AcOH (R3̄m, No. 166), (101̄0)-oriented surface, 4.8 Å film
functional: HISS
calculated band gap: 2.73 eV